{"compound": "interstitial O atom close to the interface of a-Al₂O₃ with bixbyite-type In₂O₃(001)", "system": "2.7 Å into the amorphous Al2O3 from interface 2, bonded to 1 Al + 1 In + 1 O at charge +2, bonded to 2 Al + 2 In at charge -2, Fermi level at the VBM of bixbyite In2O3, against O2 molecules", "method": "r2SCAN", "remark": "one site in one model; includes a wider rearrangement of the stack; the defect moves or rebonds away from this site; not converged with the cell's size; its depth differs with its charge; not checked against measurements", "E^f (q = -2) [eV]": 4.39}
{"compound": "Al3 Ni1", "space_group": "Pnma", "system": "Ni on Al's site paired with one Al vacancy", "method": "PBEsol", "remark": "the same calculation in r2SCAN missed its lab check on diffusion in compounds; its lowest form is Ni vacancy plus 2 × Ni on Al's site; a lower path may exist; the path runs obliquely to this direction", "migration energy along the b axis [eV]": 1.24, "activation energy for diffusion along b (formation + migration), stoichiometric crystal at 300 °C [eV]": 3.58, "Em (∥ b) from the lowest metastable minimum on the path [eV]": 1.07, "ETS for migration along [010], with the unreconstructed defect as the energy zero [eV]": 0.99}
{"compound": "rutile GeO₂", "space_group": "P4₂/mnm", "system": "argon interstitial (Arᵢ), chemical potentials referenced to the elemental phases", "method": "HSE06", "remark": "a lower state may be missing; the guest may have taken a host atom's site; not checked against measurements", "energy of defect formation with the Fermi level at the gap centre [eV]": 11.13, "equilibrium charge state for a mid-gap Fermi level [e]": 2, "formation energy E_f of the defect with charge +2 for a Fermi level at the top of the valence band [eV]": 7.35}
{"compound": "N at the coincidence interface of Rh(111) with N-terminated WC-type TaN(0001)", "system": "solute coverage 1 atom per 1.00 nm², 16:13 coincidence cell, 13.9° rotation, TaN strained 1.5% and 1.5%", "method": "RPBE", "remark": "not checked against measurements; an idealized interface, with no sites tried inside the TaN", "segregation energy from interstitial solution in bulk rhodium to the energetically most favourable site (negative if bound) [eV]": -0.74}
{"compound": "gas-phase abstraction Ni(EtCp)2 + CH3 → Ni(cyclo[C(CH2CH2)CHCHCHCH])(EtCp) + CH4", "method": "PBE0-D3(BJ)//ωB97X-D3(BJ)", "remark": "the same calculation in ωB97M-V missed its lab check on activation energies; spin-contaminated", "ΔH‡(298 K) relative to separated reactants on the doublet surface [kJ/mol]": 39.1}
{"compound": "Al3 Cu2", "space_group": "P-3m1", "system": "C at a vacancy of Cu near Cu on Al's site, substituting one 2d Al atom", "method": "r2SCAN", "remark": "may depend on the cell's size", "ΔV_rel, 180-site supercell [Å³]": -4.9, "separation between the defect atom and its nearest Al neighbour [Å]": 1.93}
{"compound": "solid Ti(C4H10Se)2Cl4 (C4H10Se has SMILES CC[Se]CC)", "system": "molecular crystal, sp. gr. P21/c, Z(primitive) = 4", "method": "rev-vdW-DF2", "remark": "this method missed its lab check on differences between like compounds; probably too high, as the crystal has no thermal expansion or disorder", "entropy of sublimation at 298 K and 1 bar [J/(mol K)]": 238}
{"compound": "gaseous SiF2(NH2)2", "system": "name: diaminodifluorosilane", "method": "binary-encounter-Bethe (BEB) theory on G0W0 levels//ωB97X-D3(BJ)", "remark": "not checked against measurements", "total electron ionization cross section at 100 eV [Å²]": 9.91, "total electron ionization cross section at 200 eV [Å²]": 8.48, "total electron ionization cross section at 500 eV [Å²]": 5.29, "total electron ionization cross section at 1000 eV [Å²]": 3.29}
{"compound": "WS2", "system": "recoiling W atom, 2H polytype, bonded to 6 S, 150-atom cell at 0 K, at r2SCAN+rVV10's lattice, kicked along [1 -0.71 -0.29 -0.73], 24° from pointing at a bonded neighbour, on a line that passes 1.0 Å from the S atom 2.2 Å ahead, one trajectory after a recoil of 18.8 eV", "method": "r2SCAN molecular dynamics", "recoil atom displacement after 93.7 fs [Å]": 2.48, "recoil atom displacement after 143.96 fs [Å]": 3.06, "recoil atom displacement after 209.13 fs [Å]": 3.34, "recoil atom displacement after 313.54 fs [Å]": 3.22, "recoil atom displacement after 471.11 fs [Å]": 2.98, "recoil atom displacement after 704.22 fs [Å]": 3.08}
{"compound": "alpha-Al2O3", "space_group": "R-3c", "system": "interstitial Fe, net spin 3 μB at charge +1 and 2 μB at charge 0", "method": "HSE06", "remark": "such values missed their lab check", "FWHM at 0 K of the luminescence from hole capture by a centre of charge 0 [eV]": 0.77}
{"compound": "second transition state in the aqueous oxidation of the Si-Sb bond of SiH2(OH)-SbH2 (a cluster model of antimony-doped silicon) by H2O2 with HCl", "system": "3 further explicit waters, etchant at 1 mol/L, its parts already together, multistep oxidation; at this point: Sb-O forms, Si-Sb breaks, O-O breaks and 3 H transfers", "method": "B3LYP-D4/C-PCM", "internuclear distance of the scissile Si–Sb bond to the leaving group [Å]": 2.703, "modulus of the imaginary frequency ωi [cm-1]": 548}
{"compound": "As1 In1", "space_group": "F-43m", "system": "under hydrostatic tension", "method": "r2SCAN", "stiffness of the softest long-wavelength acoustic mode at 12% mean linear strain [GPa]": 13.2}
{"compound": "ligand substitution [Ga(H₂O)₆]³⁺ + C₉H₆NO⁻ → [Ga(C₉H₆NO)(H₂O)₄]²⁺ + 2 H₂O in water", "system": "ligand, in any protonation state: 8-hydroxyquinolinate", "method": "ωB97M-V/SMD//B3LYP-D4 with no outer waters", "remark": "this method missed its lab check; the method's mean absolute error on like measurements is 9.3 log units", "log K for binding at 25 °C": 27.5, "standard-state reaction Gibbs free energy (25 °C) [kJ/mol]": -157.2}
{"compound": "monoclinic ZrO₂(001) hydroxylated to 7.5 bridged OH groups/nm²", "system": "surface O atom (bonded to 2 Zr, and to Ta of the adsorbate; 0.6 Å below the adsorbate-free surface's top heavy atom; one of 2 alike) beside the adsorbed product of the step O-H* + Ta(NtBu)(NEt2)3 → O-Ta(NtBu)(NEt2)2* + HNEt2, at a coverage of 0.93/nm²", "method": "r2SCAN+rVV10", "remark": "the product may have lower forms", "shortest O–Zr bond length [Å]": 2.05, "maximum bond distance r_max(O–Zr) [Å]": 2.14, "length of the O-Ta bond to the adsorbed species [Å]": 2.15}
{"compound": "bare Ta(110) surface", "system": "reaction Si2H6 → SiH3* + SiH3* (dissociative adsorption), 1.23 nm² slab cell", "method": "rev-vdW-DF2//r2SCAN+rVV10", "remark": "not checked against measurements", "energy of reaction from isolated reactants to product, at the best site identified [eV]": -3.82}
{"compound": "Al1 Mo3", "space_group": "Pm-3n", "system": "rhenium diffusion via vacancies, substituting for Mo, as a complex with a vacant Mo site", "method": "r2SCAN", "remark": "this method missed its lab check; an upper bound", "diffusion activation energy at constant vacancy concentration [eV]": 3.41}
{"compound": "*HCHO → *HCO + *H on CH₂CHCH₂*-precovered Ir(111), 2.9 CH₂CHCH₂* nm⁻²", "system": "simulation cell of 1.03 nm² in the surface plane", "method": "optB88-vdW//rev-vdW-DF2", "remark": "not checked against measurements", "ΔE of reaction with adsorbates at infinite separation [eV]": -0.59}
{"compound": "Al3 Zr1", "space_group": "I4/mmm", "system": "free-standing 1.08 nm thick (001) film, D0₂₃ structure, symmetric Al-terminated slab of 7 layers, cut 2.14 Å above the next layer containing both Al and Zr", "method": "RPBE on rescaled r2SCAN geometries", "remark": "not checked against measurements", "excess energy with respect to bulk at 0 K with metallic aluminum as the reference for surplus atoms [eV/atom]": 0.243, "excess energy per unit nominal surface area at 0 K with metallic aluminum as the reference for surplus atoms [J/m^2]": 1.19}
{"compound": "structural model 2 of the Si(001)/SiO₂ interface", "system": "Si dangling bond (backed by three Si, a centre of the Pb family) near the interface, 1.2 Å into the Si from interface 2, total charge 0, reaction: Si-H + NH3 → Si-NH2 + H2", "method": "r2SCAN+rVV10", "remark": "one path at one site in one model; the bonds that change differ from those named; the products have a lower arrangement; not checked against measurements", "activation energy for the reverse reaction, Ea,r [eV]": 0.59, "reaction energy [eV]": 1.40}
{"compound": "HfSiO4", "space_group": "I41/amd", "system": "Si on Hf's site next to Si on Hf's site, charge -1, spin 1/2, about C1 symmetry, nucleus: O with 2 Si at 1.60 to 1.63 Å, 2.75 Å from the atom with the most spin", "method": "DD-PBE0 on HSE06 geometries", "remark": "this charge is never the stable one", "isotropic ¹⁷O hyperfine constant A_iso [MHz]": -68.0, "¹⁷O dipolar hyperfine coupling T (A∥ = a_iso + 2T) [MHz]": -6.58, "¹⁷O nuclear quadrupole coupling e²Qq/h [MHz]": -5.45, "Voronoi atomic spin population ρ [electrons]": 0.059}
{"compound": "gas-phase dissociative ionization e⁻ + Cr(CO)4(CNMe) → Cr(CO)3(CNMe) + CO⁺ + 2 e⁻", "system": "CNMe: methyl isocyanide", "method": "r2SCAN-D4//ωB97X-D3(BJ)", "Eth (thermochemical, 0 K) [eV]": 15.70}
{"compound": "Cd-doped wurtzite ZnO with Cd on 8.33% of cation sites", "system": "biaxially strained (0%) (0001) film, single Zn₄₄Cd₄O₄₈ SQS, coherent polarization reversal through the layered hexagonal phase", "method": "HSE06 on r2SCAN+rVV10 geometries", "remark": "not checked against measurements", "ferroelectric switching barrier [meV per formula unit]": 279.7}
{"compound": "the gas-phase dissociation Hf(allyl)(NMe2)3⁺ → Hf(allyl)(NMe2)2⁺ + NMe2", "method": "ωB97M-V//ωB97X-D3(BJ)", "remark": "not checked against measurements", "0 K dissociation energy [eV]": 2.25}
{"compound": "otherwise clean AlAs(110)", "system": "reaction Ga(CH3)2* → GaCH3* + CH3* (decomposition of an adsorbed fragment; the group's CH3 moves to a surface Al atom that is three or more bonds from its site, and its Ga atom bonds to a surface As atom that is two bonds from its site) at two bonded surface atoms (Al-CH3 and As-Ga(CH3)2), 1.36 nm² cell", "method": "r2SCAN+rVV10", "remark": "this method missed its lab check on barriers", "energy barrier [eV]": 0.75, "backward reaction barrier [eV]": 0.27}
{"compound": "sinoite (Si₂ON₂)", "system": "aluminum interstitial (Alᵢ)", "method": "G₀W₀@r2SCAN + r2SCAN relaxation energies", "remark": "a lower state may be missing; the guest may have taken a host atom's site; the host's gap may be too narrow; not converged with the cell's size; not checked against measurements", "(+/0) CTL above the VBM [eV]": 4.42}
{"compound": "pristine Al(111)", "system": "F atom (bonded to Mo; F-Mo 1.86 Å; one of 2 alike) of intact adsorbed MoF6, at a coverage of 0.91/nm²", "method": "PBEsol ΔSCF on r2SCAN+rVV10 geometries", "remark": "its lab check passed, but had no case like this; at best metastable, as a reacted form is lower; a charge-transfer final state, so the main line may lie higher", "F 1s binding energy (referenced to the Fermi level, calibrated to one measured line) [eV]": 683.83}
{"compound": "silicon-rich hydrogenated amorphous silicon nitride (SiN:H) with 13% H (modelled as Si52N56H16)", "system": "reaction Si-Si + HCl → Si-Cl + H-Si of one molecule with one Si-Si bond, at one 2.41 Å bond picked as typical, with the attacked Si bonded to 1 H, 2 N and 1 Si, and the leaving Si to 3 N and 1 Si at angles of 107°, 110° and 111° to the bond", "method": "PBE0-D3(BJ) on r2SCAN+rVV10 geometries", "remark": "not checked against measurements; the glass is a bond-switching model", "energy of the pre-reaction complex relative to the gas-phase molecule and the bare glass [eV]": 1.40}
{"compound": "non-crystalline In–Ga–Zn oxide with [In]:[Ga]:[Zn] = 3:1:1", "system": "O atom (bonded to 1 In and 2 Ga; 3.97 Å from the defect) at an O vacancy (charge 0; the missing O was bonded to 1 In and 2 Ga; nearest metals In at 1.4 Å, Ga at 1.8 Å, Ga at 2.3 Å, In at 3.5 Å and In at 3.5 Å)", "method": "HSE06 on r2SCAN geometries", "remark": "such values missed their lab check; a learned potential made the glass; it may ionize in a larger cell", "¹⁷O quadrupolar coupling constant C_Q [MHz]": 4.24}
{"compound": "a-InGaO (In:Ga = 3:1)", "system": "In atom (bonded to 6 O at 2.09 to 2.38 Å) (the higher in coupling of 2 such), no defects, quench #8", "method": "r2SCAN", "remark": "such values missed their lab check, which had only other elements; a learned potential made the glass", "quadrupole coupling constant C_Q of ¹¹⁵In [MHz]": -154, "electric field gradient asymmetry parameter": 0.65}
{"compound": "N dangling bond (backed by two Si) with S in place of the N near the interface of Si₃N₄ on the polar faces of GaN", "system": "2.7 Å into amorphous Si₃N₄ from interface 1 (Ga face, (0001), of GaN)", "method": "HSE06", "remark": "one site in one model; shallow levels aren't counted", "energetically favoured charge state with EF at the top of the GaN valence band [e]": 2, "stable charge state at the CBM of GaN [e]": 0.00}
{"compound": "InAl7N8", "space_group": "Cm", "system": "Li on In's site, an ordered alloy, with the pure elements as reservoirs", "method": "r2SCAN with HSE06 band edges", "remark": "an unsure finite-size correction; not checked against measurements", "energy of defect formation with the Fermi level at the gap centre [eV]": 1.14, "equilibrium charge state for a mid-gap Fermi level [e]": -2}
{"compound": "rutile SnO₂", "space_group": "P4₂/mnm", "system": "aluminum-indium pair (Al(Sn)–In(Sn)), charge -1, spin 1/2, about Cs symmetry, nucleus: Sn with 6 O at 2.02 to 2.11 Å, 3.72 Å from the atom with the most spin", "method": "PBEsol on HSE06 geometries", "Voronoi atomic spin population ρ [electrons]": -0.001}